Simulation summary

GaBP2 (P3m1); PW91; formation energy per atom -0.1 eV/atom
MoMnO4 (Cmmm); rSCAN (remark: doubtful: it includes the strain energy of another functional's geometry); formation energy per atom -2.1 eV/atom [expt.: MoMnO4 (C2/m): formation enthalpy = -284.8 kcal/mol (298 K, solution calorimetry)]
FeLiCs₄Br₈ (P4/mmm); GGA-PBE (remark: doubtful: it includes the strain energy of another functional's geometry); formation energy per atom -1.6 eV/atom
HgPb₂Se₃ (P3̄m1); PW91; formation energy per atom -0.4 eV/atom
rutile HfO₂; GGA-PBE (remark: doubtful: it includes the strain energy of another functional's geometry); formation energy per atom -3.4 eV/atom [expt.: HfO2 (monoclinic, P21/c): formation enthalpy = -1113 kJ/mol (298 K)]
GeSnO₃ (Amm2); optB88-vdW; formation energy per atom -1.5 eV/atom
ordered CoNiGe₀.₇₅Si₁.₂₅ (Pm); RPBE (remark: doubtful: it includes the strain energy of another functional's geometry); formation energy per atom -0.4 eV/atom
ordered Cd₀.₅Hg₀.₅S₀.₅Se₀.₅ (R3m); optB88-vdW; formation energy per atom -0.5 eV/atom
BiCa₃PAs₂ (P6̄m2); GGA-PBEsol; formation energy per atom -0.5 eV/atom
TiBrCl (P4/nmm); GGA-PBEsol (remark: doubtful: it includes the strain energy of another functional's geometry); formation energy per atom -1.1 eV/atom
ReMoS₄ (P6̄m2); LDA (remark: doubtful: it includes the strain energy of another functional's geometry); formation energy per atom -0.8 eV/atom
HfZr₂Pb₃O₉ (Amm2); GGA-PBE; formation energy per atom -2.5 eV/atom
ordered Ba₀.₅Sr₀.₅TaO₃ (Amm2); r²SCAN (remark: doubtful: it includes the strain energy of another functional's geometry); formation energy per atom -3.0 eV/atom
ordered Ge₂.₅Si₀.₅N₄ (R3̄m); MACE-MPA-0+D3(BJ) (machine-learned potential); formation energy per atom -0.3 eV/atom
SnPbS₂ (R3̄m); SevenNet-l3i5 (machine-learned potential); formation energy per atom -0.5 eV/atom
ordered ZrS₀.₅Se₁.₅ (P3̄m1), P3̄m1 ordered phase, 12% dissimilar pairs; MACE-MPA-0 (machine-learned potential) (remark: doubtful: it includes the strain energy of another functional's geometry); formation energy per atom -1.4 eV/atom
Pt5AgCu3Al3 (P2/m); RPBE (remark: doubtful: it includes the strain energy of another functional's geometry); formation energy per atom -0.6 eV/atom
TaLaSr₂O₆ (P4/mmm); GGA-PBEsol; formation energy per atom -2.8 eV/atom
ordered Ta₀.₅Nb₀.₅P (Imm2); GGA-PBE; formation energy per atom -1.0 eV/atom
Nb2WVO8 (Pmmm); GGA-PBEsol; formation energy per atom -2.4 eV/atom
Sn2LaNbO6 (P4/mmm); GGA-PBEsol (remark: doubtful: it includes the strain energy of another functional's geometry); formation energy per atom -1.8 eV/atom
LaLuTi2O6 (I-42m); SevenNet-l3i5 (machine-learned potential); formation energy per atom -3.1 eV/atom
Ta2CO (P-6m2); BLYP (remark: doubtful: it includes the strain energy of another functional's geometry); formation energy per atom -1.2 eV/atom
CoKAs₃O₉ (Cc); PBE+U; formation energy per atom -1.7 eV/atom